DFT results

According to DFT (PBEsol), SrGaN (P4/nmm) (-3% uniaxial deformation along [100], cell otherwise fixed) has a DOS within ~0.2 eV of E<sub>F</sub> of 0.178 states/eV per atom, a strain energy of 5.815 meV per atom and a uniaxial stress (tension positive) of -3.542 GPa.

At the DFT-LDA level, ordered TaSi<sub>0.5</sub>Ge<sub>1.5</sub> (Cm) shows a DOS within ~0.2 eV of E<sub>F</sub> of 0.279 states/eV per atom.

According to r2SCAN+rVV10, Ni<sub>4</sub>AgAl<sub>5</sub> (P4/mmm) has a DOS within ~0.2 eV of E<sub>F</sub> of 0.352 states/eV per atom.

According to r2SCAN meta-GGA, Pd<sub>2</sub>Ag<sub>3</sub> (C2/m) has a DOS within ~0.2 eV of E<sub>F</sub> of 0.275 states/eV per atom.

At the r2SCAN meta-GGA level, Ta<sub>4</sub>Cr<sub>3</sub> (P6/mmm) (+3.6% uniaxial deformation along [0001], cell otherwise fixed) shows a DOS within ~0.2 eV of E<sub>F</sub> of 0.749 states/eV per atom, a strain energy of 23.00 meV per atom and a uniaxial stress (tension positive) of 12.71 GPa.

At the DFT-LDA level, RbBC (P63/mmc) shows a DOS within ~0.2 eV of E<sub>F</sub> of 0.088 states/eV per atom, a G<sub>H</sub> of 97.05 GPa, a Hill-averaged Young's modulus of 233.0 GPa, an elastic stiffness constant C<sub>11</sub> of 388.5 GPa, an elastic stiffness constant C<sub>12</sub> of 85.79 GPa and an elastic stiffness constant C<sub>13</sub> of 4.96 GPa.

According to AM05, BaNiSnGe2 (I4mm) has a DOS within ~0.2 eV of E<sub>F</sub> of 0.390 states/eV per atom.

According to r2SCAN+rVV10, Ti2Ru (I4/mmm) has a DOS within ~0.2 eV of E<sub>F</sub> of 0.972 states/eV per atom, an average electron speed at the Fermi level of 3.153 10⁵ m/s and a structural energy difference relative to the P4/mmm form of -9.35 meV per atom.

According to r2SCAN meta-GGA, alpha-SnO (uniaxial strain ε = -2% along [110]) has a DOS within ~0.2 eV of E<sub>F</sub> of 0.037 states/eV per atom.

According to r2SCAN+SOC, Ti<sub>3</sub>TaIn<sub>2</sub> (P4/mmm) (under 10 GPa) has a DOS within ~0.2 eV of E<sub>F</sub> of 0.591 states/eV per atom.

At the HSE06 hybrid DFT level, HfNbMo<sub>2</sub> (Fm-3m) shows a DOS within ~0.2 eV of E<sub>F</sub> of 0.994 states/eV per atom and an average electron speed at the Fermi level of 6.078 10⁵ m/s.

At the DFT (PBEsol) level, CaCuC2 (Amm2) shows a DOS within ~0.2 eV of E<sub>F</sub> of 0.300 states/eV per atom, an average electron speed at the Fermi level of 4.514 10⁵ m/s, a G<sub>H</sub> of 69.05 GPa, a Hill-averaged Young's modulus of 168.9 GPa, a direction-averaged ω<sub>p</sub> of 3.784 eV and a product of resistivity and electron mean free path, averaged over directions of 17.11 10⁻¹⁶ Ω m².